Calculated properties

r²SCAN gives Sc2Ni3Ga (P63/mmc) an interband ε2 (0.5 eV) of 51, an interband ε2 (0.75 eV) of 43, an interband ε2 (1 eV) of 35, an interband ε2 (1.25 eV) of 39, an interband ε2 (1.5 eV) of 30 and an interband ε2 (2 eV) of 24.
r²SCAN gives PdSnGe (F-43m) an interband ε2 (0.5 eV) of 46, an interband ε2 (0.75 eV) of 41, an interband ε2 (1 eV) of 26, an interband ε2 (1.25 eV) of 23, an interband ε2 (1.5 eV) of 25 and an interband ε2 (2 eV) of 22.
r²SCAN predicts that BaPd2SnAs (#139) has an interband ε2 (3 eV) of 5.6 and an interband ε2 (5 eV) of 6.3.
r²SCAN gives Pd2Al5 (C2/c) an interband ε2 (0.5 eV) of 40, an interband ε2 (0.75 eV) of 31, an interband ε2 (1 eV) of 34, an interband ε2 (1.25 eV) of 29, an interband ε2 (1.5 eV) of 31 and an interband ε2 (2 eV) of 26.
r²SCAN gives W2Co21B6 (#225) an interband ε2 (3 eV) of 19 and an interband ε2 (5 eV) of 9.1.
r²SCAN gives Sc2HfNbO (#123) an interband ε2 (3 eV) of 13 and an interband ε2 (5 eV) of 8.1.
r²SCAN gives Y3Rh3Ga8 (Immm) an interband ε2 (3 eV) of 16 and an interband ε2 (5 eV) of 9.3.
r²SCAN gives Y2Pd5Au5 (#12) an interband ε2 (0.5 eV) of 61, an interband ε2 (0.75 eV) of 38, an interband ε2 (1 eV) of 27, an interband ε2 (1.25 eV) of 24, an interband ε2 (1.5 eV) of 21 and an interband ε2 (2 eV) of 18.
r²SCAN predicts that Ti5TaRu4 (#123) has an interband ε2 (0.5 eV) of 57, an interband ε2 (0.75 eV) of 34, an interband ε2 (1 eV) of 26, an interband ε2 (1.25 eV) of 27, an interband ε2 (1.5 eV) of 24 and an interband ε2 (2 eV) of 34.
r²SCAN gives Sr3Pd4Sn2As2 (#164) an interband ε2 (3 eV) of 11 and an interband ε2 (5 eV) of 4.5.
r²SCAN gives In2Ga4Sn3 (#12) an interband ε2 (0.5 eV) of 193, an interband ε2 (0.75 eV) of 100, an interband ε2 (1 eV) of 82, an interband ε2 (1.25 eV) of 54, an interband ε2 (1.5 eV) of 38 and an interband ε2 (2 eV) of 23.
r²SCAN gives CaLaCu2 (#225) an interband ε2 (3 eV) of 8.3 and an interband ε2 (5 eV) of 9.8.
r²SCAN predicts that fcc La (Fm-3m) has an interband ε2 (0.5 eV) of 70, an interband ε2 (0.75 eV) of 77, an interband ε2 (1 eV) of 69, an interband ε2 (1.25 eV) of 50, an interband ε2 (1.5 eV) of 24 and an interband ε2 (2 eV) of 22.
r²SCAN gives ScRh2Al (Fm-3m) an interband ε2 (0.5 eV) of 64, an interband ε2 (0.75 eV) of 59, an interband ε2 (1 eV) of 44, an interband ε2 (1.25 eV) of 32, an interband ε2 (1.5 eV) of 27 and an interband ε2 (2 eV) of 16.
r²SCAN predicts that ScAu2Sn (Fm-3m) has an interband ε2 (0.5 eV) of 32, an interband ε2 (0.75 eV) of 28, an interband ε2 (1 eV) of 35, an interband ε2 (1.25 eV) of 46, an interband ε2 (1.5 eV) of 34 and an interband ε2 (2 eV) of 18.
r2SCAN+rVV10 gives TeSeBr (#63) an interband ε2 (3 eV) of 14 and an interband ε2 (5 eV) of 5.1.
r²SCAN gives Sc2Ni3Si (#166) an interband ε2 (3 eV) of 11 and an interband ε2 (5 eV) of 7.5.
r²SCAN predicts that Ba2MgPt4Zn3 (P-4m2) has an interband ε2 (0.5 eV) of 49, an interband ε2 (0.75 eV) of 44, an interband ε2 (1 eV) of 37, an interband ε2 (1.25 eV) of 29, an interband ε2 (1.5 eV) of 22 and an interband ε2 (2 eV) of 15.
r²SCAN predicts that NiCu5In2 (#123) has an interband ε2 (3 eV) of 9.2 and an interband ε2 (5 eV) of 7.3.
r²SCAN gives Zr6AuGa (Pm-3) an interband ε2 (0.5 eV) of 73, an interband ε2 (0.75 eV) of 80, an interband ε2 (1 eV) of 57, an interband ε2 (1.25 eV) of 48, an interband ε2 (1.5 eV) of 42 and an interband ε2 (2 eV) of 25.
r²SCAN predicts that MgIrGa3 (#11) has an interband ε2 (0.5 eV) of 59, an interband ε2 (0.75 eV) of 46, an interband ε2 (1 eV) of 44, an interband ε2 (1.25 eV) of 31, an interband ε2 (1.5 eV) of 32 and an interband ε2 (2 eV) of 22.
r²SCAN gives Cu3Te2 (#11) an interband ε2 (3 eV) of 11 and an interband ε2 (5 eV) of 8.9.
r²SCAN predicts that ZrTi4N6 (#63) has an interband ε2 (0.5 eV) of 24, an interband ε2 (0.75 eV) of 19, an interband ε2 (1 eV) of 17, an interband ε2 (1.25 eV) of 13, an interband ε2 (1.5 eV) of 5.5 and an interband ε2 (2 eV) of 2.4.
r²SCAN gives ZrNbB4 (#71) an interband ε2 (0.5 eV) of 51, an interband ε2 (0.75 eV) of 38, an interband ε2 (1 eV) of 28, an interband ε2 (1.25 eV) of 22, an interband ε2 (1.5 eV) of 18 and an interband ε2 (2 eV) of 14.